{"formula": "cubic GaAuZr", "sg": "F-43m, cubic", "xc": "MS2", "remark": "doubtful", "hole mass (harmonic mean over directions) [m_e]": 0.876}